Computed values

compound	case	method	remark	binding energy (positive if bound) relative to interstitial F 6.3 Å into the amorphous InGaZnO4 (Fermi level at the VBM of amorphous InGaZnO4) [eV]	binding energy (positive if bound) relative to interstitial F 6.3 Å into the amorphous InGaZnO4 (Fermi level at mid-gap of amorphous InGaZnO4) [eV]	binding energy (positive if bound) relative to interstitial F 6.3 Å into the amorphous InGaZnO4 (Fermi level at the CBM of amorphous InGaZnO4) [eV]
carbon on the oxygen site with added fluorine near the interface of a-Al₂O₃ on a-InGaZnO₄	a-InGaZnO₄ side of interface 2, d = 6.3 Å	r2SCAN	one site in one model; includes a wider rearrangement of the stack; an unsure charge correction; not checked against measurements	2.79	3.00	3.00